First-principles data

PBE0-D3(BJ)//ωB97X-D3(BJ) run on gas-phase dissociation Al(CH2tBu)Cl2 → Al(CH2tBu)Cl + Cl (remark: not checked against measurements) finished: dissociation energy at 0 K = 4.95 eV
r2SCAN-D4//ωB97X-D3(BJ) run on gas-phase dissociative ionization e⁻ + AlMe2(OSiH3) → AlMe2 + SiH3O⁺ (rearranged) + 2 e⁻ (remark: not checked against measurements) finished: thermochemical onset at 0 K = 12.03 eV
r2SCAN+rVV10+SOC run on substitutional Ir on the W site in freestanding 2H-WS₂ monolayer (remark: such values missed their lab check) finished: acceptor level (0/-) above Ev = 1.20 eV, acceptor level (0/-) below Ec = 0.51 eV, vacuum-referenced (0/-1) charge transition level = -4.52 eV
r2SCAN on r2SCAN+rVV10 geometries run on α-cristobalite SiO₂(101) surface with 4.9 single silanol groups per nm², C atom (in C8H23HfN4; bonded to 3 H and N; C-N 1.45 Å; one of 2 alike) of the adsorbed product of the step O-Hf(NEtMe)3* + Me2NNH2 → O-Hf(NEtMe)2(NHNMe2)* + HNEtMe (earlier: Hf(NEtMe)4 binds at O-H and loses NEtMe as HNEtMe), adsorbate coverage of 0.61 per nm² (remark: the product may have lower forms) finished: Bader effective charge of carbon in the ground state = 0.46 e, Bader charge of C with the core hole (hole charge included) = -0.74 e, adsorbate Bader electron gain in the core-hole state (overstates charge transfer) = 0.09, peak-to-peak variation of the initial-state carbon 1s shift among like atoms = 0.11 eV
PBE0-D3(BJ)//ωB97X-D3(BJ) run on the gas-phase dissociative electron attachment e⁻ + TaOF3 → TaF3 + O⁻ (remark: not checked against measurements) finished: thermochemical onset at 0 K = 6.53 eV
rev-vdW-DF2 run on acac adsorbed on Mo(111), acac: acetylacetonate (remark: this method missed its lab check) finished: formation energy w.r.t. CH₄(g) + H₂O(g) + H₂(g) = 2.27 eV
optB88-vdW on rev-vdW-DF2 geometries run on unmodified tungsten (110), ordered monolayer of the thiol C12H10S (R-SH → RS* + ½ H2, R = biphenyl-4-yl) (remark: this kind of calculation missed its lab check) finished: packing density with the lowest energy per molecule among 3.54, 4.04 and 4.72 = 3.54 molecules/nm²
LAK on r2SCAN geometries run on InGaZnO₄ in the amorphous state, O atom (bonded to 1 Ga and 3 Zn; 3.75 Å from the defect) at an O vacancy holding one H (charge -1; as H on metal; the missing O was bonded to 1 In and 3 Zn; nearest metals In at 1.4 Å, Zn at 2.2 Å, Zn at 2.4 Å, Zn at 3.0 Å and In at 3.2 Å) (remark: such values missed their lab check; a learned potential made the glass; metals trap two of the electrons, and in HSE06 such forms are almost never as stable as charge +1; includes a lasting rearrangement of the glass; the sign means little, as η is near 1) finished: C_Q (e²qQ/h) of ¹⁷O = 3.40 MHz